vdW-DF2 predicts that Sn3SiGeC3 in P3m1 has a density of states at the Fermi level of 0.198 states/eV per atom.
DFT (r2SCAN) predicts that the (001) surface of Ca2InN in Cmcm (10.0 Å film) (remark: doubtful) has a density of states at the Fermi level of 0.360 states/eV per atom.
optB88-vdW gives a free-standing 2D crystal of tantalum(IV) sulfide (TaS2) in R-3m (5 monolayers) a density of states at the Fermi level of 0.496 states/eV per atom.
optB86b-vdW predicts that a free-standing 2D crystal of TiPS3 in R-3 (2 monolayers) (remark: doubtful) has a density of states at the Fermi level of 0.534 states/eV per atom, a spin polarisation near the Fermi level of 24.19 % and a largest spin moment on one atom of 0.547 μB.
DFT (r2SCAN) gives Hf2CoNi3Si4 in Cm a density of states at the Fermi level of 0.681 states/eV per atom.
DFT-PBEsol predicts that the (0 1 0) facet of nickel monosilicide (NiSi) in Pmmn (8.2 Å slab) has a density of states at the Fermi level of 0.263 states/eV per atom.
DFT-PBE predicts that a sheet of HfSeTe in P3m1 (3 layers) has a density of states at the Fermi level of 0.221 states/eV per atom.
DFT-PBE gives a (001) slab of TiAl2 (~12 Å thick, outermost Al replaced by Ge) a density of states at the Fermi level of 0.561 states/eV per atom.
DFT-PBE predicts that the (1 0 0) facet of PtNiGe2 in Pmn21 (5.5 Å slab) has a density of states at the Fermi level of 0.657 states/eV per atom.
WC predicts that HfTiN2 in P-3m1 has a density of states at the Fermi level of 0.411 states/eV per atom and a mean Fermi velocity of 4.111 10⁵ m/s.
DFT-PBEsol gives the (1 1 0) facet of YInN2 in P4/mmm (7.2 Å slab) (remark: doubtful: the k-mesh, or the interpolation on it, may be too coarse) a density of states at the Fermi level of 0.079 states/eV per atom.
DFT-PBEsol gives the (11-20) surface of NbSiC2 in R3m (8.0 Å film) a density of states at the Fermi level of 0.260 states/eV per atom.
revPBE gives the (0 0 1) facet of W2Re in Fmmm (6.6 Å slab) a density of states at the Fermi level of 0.954 states/eV per atom.
DFT-PBEsol predicts that the (0001) facet of CdIn3 in P63/mmc (8.1 Å slab) (remark: doubtful) has a density of states at the Fermi level of 0.668 states/eV per atom.
RPBE predicts that the (1 1 0) facet of B2 MgSc in Pm-3m (7.6 Å slab) has a density of states at the Fermi level of 1.360 states/eV per atom.
DFT-PBE gives the (11-20) facet of TaMoCN in P3m1 (5.9 Å slab) (remark: doubtful) a density of states at the Fermi level of 0.381 states/eV per atom.
DFT-PBEsol gives the (1 1 1) facet of indium (In) in Im-3m (5.5 Å slab) (remark: doubtful) a density of states at the Fermi level of 0.553 states/eV per atom.
DFT-PBE predicts that Ni2AlAs in Pmn21 has a density of states at the Fermi level of 0.350 states/eV per atom.
RPBE gives the (1 0 0) facet of CoNiB2 in Pmn21 (8.9 Å slab) a density of states at the Fermi level of 0.577 states/eV per atom.
DFT-PBEsol gives the (100) surface of gamma-TiCu in P4/nmm (6.2 Å film) a density of states at the Fermi level of 1.032 states/eV per atom.
DFT (r2SCAN) predicts that Mn3Pt in P63/mmc has a density of states at the Fermi level of 0.450 states/eV per atom.
DFT-PBE gives the (0 0 1) facet of fcc iron in Fm-3m (14.0 Å slab) (remark: not the ground state; doubtful) a density of states at the Fermi level of 1.154 states/eV per atom and a spin polarisation near the Fermi level of -13.09 %.
DFT-PBE gives the (1 0 0) facet of TiMo in Cmmm (11.1 Å slab) (remark: doubtful) a density of states at the Fermi level of 1.324 states/eV per atom.
DFT-PBEsol predicts that ScTaRu2 in Fm-3m has a density of states at the Fermi level of 0.112 states/eV per atom.